compound & symmetry & case & theory & result & observed \\
\hline
orthorhombic O1 Sn1 & Cmce, orthorhombic & - & rVV10 & cell parameter a 4.619 Å; unit cell dimension b 5.316 Å; c-axis length 12.24 Å; theoretical density 5.956 g/cc; average nearest-neighbor distance 2.183 Å; d_min(Sn–any atom) 2.183 Å & O1 Sn1 (P4/nmm): density = 6.45 g/cm³ (given as specific gravity) \\
orthorhombic Mo1 Se4 Te4 W3 & Pmm2, orthorhombic & ε_[001] = -2%, uniaxial & PBE+D3(BJ) & cell parameter a 3.400 Å; unit cell dimension b 13.43 Å; c-axis length 5.738 Å; theoretical density 9.345 g/cc; average nearest-neighbor distance 2.584 Å; shortest W–X distance (X in the first shell) 2.519 Å & - \\
trigonal Al1 Ga1 In1 P3 & P3m1, trigonal & -1% (0001) biaxial strain & GGA-PBEsol & cell parameter a 3.912 Å; c-axis length 9.777 Å; theoretical density 3.901 g/cc; average nearest-neighbor distance 2.380 Å; shortest Ga–X distance (X in the first shell) 2.362 Å; maximum first-shell bond length around gallium 2.384 Å & - \\
orthorhombic Ag3 Cu3 Sn2 & Amm2, orthorhombic & -1% (010) biaxial strain & GGA-PBE & cell parameter a 4.483 Å; unit cell dimension b 5.984 Å; c-axis length 10.22 Å; theoretical density 9.101 g/cc; average nearest-neighbor distance 2.749 Å; shortest Cu–X distance (X in the first shell) 2.645 Å & - \\
monoclinic Ge1 N2 O1 Si1 & Cc, monoclinic & - & DFT-LDA & cell parameter a 9.096 Å; unit cell dimension b 5.611 Å; c-axis length 4.963 Å; theoretical density 3.795 g/cc; average nearest-neighbor distance 1.690 Å; interaxial angle β in the conventional cell 90.72 deg & - \\
monoclinic C2 Mn1 O6 & P21/c, monoclinic & (001)-layered antiferromagnetic order & r2SCAN+D3(BJ) & cell parameter a 4.705 Å; unit cell dimension b 6.688 Å; c-axis length 7.737 Å; theoretical density 2.423 g/cc; average nearest-neighbor distance 1.351 Å & - \\
CuPt-ordered Ga2PAs & R3m & -1.5% biaxial strain in the (11-20) plane & GGA-PBEsol & cell parameter a 3.887 Å; c-axis length 18.93 Å; theoretical density 4.875 g/cc; average nearest-neighbor distance 2.356 Å; shortest As–X distance (X in the first shell) 2.397 Å; maximum first-shell bond length around arsenic 2.421 Å & - \\
orthorhombic Ni1 O4 Rb1 Si1 & Pna21, orthorhombic & - & PBE+U & cell parameter a 9.074 Å; unit cell dimension b 9.337 Å; c-axis length 5.385 Å & - \\